First-principles data

F_O in amorphous In-Zn oxide (In:Zn = 1:3) (fluoride-type F with three Zn nearest neighbors (2.02, 2.08, 2.08 Å), defect in the +1 state) was studied in DFT-r2SCAN (remark: a learned potential made the glass), where its highest defect-mode frequency in the harmonic, fixed-host approximation equals 346 cm-1 and its Bader charge on that F atom equals -0.79 e.
interfacial P in the Rh(111)/SiO$_{2}$(0001) coincidence interface (crystalline SiO$_{2}$, α-quartz structure, O-terminated) (1 solute per 0.81 nm², 13:4 surface unit cell match, twist angle 13.9°, SiO$_{2}$ strain -1.5% and -1.5%) was studied in DFT-r2SCAN (remark: not checked against measurements; an idealized interface, with no sites tried inside the SiO2; a lower, rearranged form isn't counted; the host has moments that may be an artifact; the fracture surfaces are metastable; the bare oxygen-rich face may have a lower form), where its solute free-surface segregation energy, Rh fracture surface vs bulk Rh substitutional site (negative if favourable) equals -2.37 eV.
Within r2SCAN+rVV10, Mg-doped polar orthorhombic ZrO$_{2}$ (Pca2₁) with Mg on 3.12% of cation sites and charge-compensating vacancies on 1.56% of O sites (film orientation (111), -3% biaxial strain, Zr$_{31}$MgO$_{63}$ simulation cell, one quasi-random structure) is found to have a mean q$_{B}$(Mg) of 1.77 e, a mean q$_{B}$(Zr) of 2.68 e and a mean q$_{B}$(O) of -1.35 e.
Within DFT-r2SCAN, the twin boundary on the (212) plane of β-Sn (remark: not checked against measurements; r2SCAN puts another bulk phase lower; may depend on the cell's size; the boundary is a wide layer) is found to have a work of separation per unit area of 0.74 J m⁻².
Within PBEsol ΔSCF on r2SCAN+rVV10 geometries, a surface O atom (bonded to 2 Al, and to Al of the adsorbate; accepting an H bond from O; level with the adsorbate-free surface's top heavy atom) beside reacted AlMe (turned into CH4Al (with H from the slab, on O)) on α-Al$_{2}$O$_{3}$ (0001) (hydroxylated, bridging OH: 15.3 nm⁻²) (surface coverage 0.73 nm⁻²) (remark: its lab check passed, but had no case like this; other products may be lower) is found to have an O 1s BE (vs. E$_{vac}$ of the adsorbate-free surface, one-point calibration to experiment) of 534.25 eV and a XPS chemical shift of O 1s from the substrate component of -0.09 eV.
Within rev-vdW-DF2, CoCp2 adsorbed on bare C54-TiSi2(001) (molecular adsorption, coverage 0.64 nm⁻²) (remark: not checked against measurements; partly dissociated, with a bond stretched by over 18%; the thin slab distorts; the surface is metastable, as it has a lower form) is found to have an adsorption energy, negative when adsorption is favourable of -3.08 eV.
The reaction O-AlMe(OiPr)* → O-AlMe(OH)* + MeCH=CH2 (alkene elimination; following O-H* + AlMe2(OiPr) → O-AlMe(OiPr)* + CH4; the grafted Al is bonded to one O and one OH of the surface) on SiO$_{2}$(101) surface (α-cristobalite) bearing 4.9 OH/nm² as single silanols (1.63 nm² slab cell) was studied in transition-state theory on rev-vdW-DF2//r2SCAN+rVV10 (remark: not checked against measurements), where its log10 of the rate constant in s⁻¹ at 100 °C equals -10.4, its log10 of the rate constant in s⁻¹ at 200 °C equals -5.4, its log10 of the rate constant in s⁻¹ at 300 °C equals -2.2 and its log10 of the rate constant in s⁻¹ at 400 °C equals 0.1.
The band of the symmetric C-H stretch of CH3 bonded to Si (one mode per cell) at the reacting site after the step SiH3CH3(g) → SiH2CH3* + H* (at the two atoms of one dimer (bare Si and bare Si)) on clean Si(001)-2×1 (2.4 nm² cell) was studied in DFT-PBEsol (remark: the product may have lower forms), where its d$_{avg}$ of the bonds involved in the stretching mode equals 1.103 Å.
the gas-phase dissociative electron attachment e⁻ + ZnEt(OSiMe3) → ZnEt⁻ + OSiMe3 was studied in PBE0-D3(BJ)//ωB97X-D3(BJ) (remark: not checked against measurements), where its E$_{th}$ (thermochemical, 0 K) equals 3.65 eV.
aniline adsorbed on amorphous HfO2 with 6.7 OH per nm² (molecular adsorption, coverage 0.84 nm⁻²) was studied in rev-vdW-DF2//r2SCAN+rVV10 (remark: not checked against measurements; one small patch, and a learned potential made the glass), where its adsorption energy, negative when adsorption is favourable equals -1.15 eV.
NiAl (nickel monoaluminide) [Pm$\bar{3}$m] (uniaxial strain ε$_{zz}$, z ⊥ (100), ε$_{xx}$ = ε$_{yy}$ = ε$_{xy}$ = 0) was studied in DFT-PBEsol (remark: not checked against measurements; in r2SCAN an instability sets in before the peak), where its ideal strength with lateral strains fixed at zero (first peak in true stress) equals 34.4 GPa and its critical engineering strain ε$_{c}$ at peak tensile stress equals 57 %.
Within DFT-r2SCAN, a Zn atom (neighbours O at 1.89, 1.99, 2.02 and 2.06 Å; nearest metal Zn at 2.90 Å) in amorphous In-Ga-Zn oxide (In:Ga:Zn = 3:1:2) (defect-free, quenched sample 1) (remark: not checked against measurements; a learned potential made the glass) is found to have a Zn 1s binding energy shift without final-state effects, relative to the Zn average in the defect-free film of 0.26 eV.